| Compound | System | Theory | Remark | Segregation energy at the most stable site, relative to the most stable site in bulk W (negative = bound) [eV] |
|---|---|---|---|---|
| H at the Σ5 symmetric tilt GB in bcc W with boundary plane (310) and tilt axis [001] | 1.26 solute atoms per nm² | DFT (r2SCAN) | this method missed its lab check | -1.03 |